Computed values

Q: What does DFT-r2SCAN give for V_In⁰ in AsIn2Se (R-3m, No. 166) (In-rich conditions)?
A: The E_form is 0.89 eV.